First-principles data

At the optB88-vdW level, a sheet of GaAsP2 in Cm (1 layer) (remark: doubtful) shows a CBM depth below vacuum of 5.32 eV.

According to rSCAN, chalcopyrite SnZnAs2(110) surface (6.2 Å thick) has a CBM depth below vacuum of 5.00 eV.